Calculations on a surface Ge atom (bonded to 3 Ge, and to C of the adsorbate; 0.4 Å below the adsorbate-free surface's top heavy atom) beside reacted ZnEt2 (split into C2H5Zn (on Ge) and C2H5 (on Ge)) on p(2×2) asymmetric-dimer reconstruction of clean Ge(100) (0.78 nm⁻² coverage) with r2SCAN on r2SCAN+rVV10 geometries (remark: other products may be lower) yield a Ge Bader charge (ground state) of 0.42 e and a Ge Bader charge (core-hole state, incl. hole charge) of 0.08 e.